r²SCAN+rVV10 run on AuLaSe (P4/nmm, tetragonal) finished: La 5d PDOS per atom integrated over occupied states = 1.9, La 4f PDOS per atom integrated over occupied states = 0.2, La 4f-band center vs. EF (occupied states) = -2.76 eV, Au 5d PDOS per atom integrated over occupied states = 9.7, Au 5d-band center vs. EF (occupied states) = -4.24 eV, Se 4p PDOS per atom integrated over occupied states = 4.5